We ran WC on monoclinic HgZn3Te2S2 [Cm] and found that its mixing energy relative to HgZn3S4 and HgZn3Te4 in the Cm structure is 70.32 meV atom⁻¹.